Simulation summary

At the LDA level, Ti4As4Te3Se (C2) (remark: doubtful: it includes the strain energy of another functional's geometry) shows an alloy formation enthalpy from the Immm parent compounds TiAsTe and TiAsSe of 11.32 meV atom⁻¹.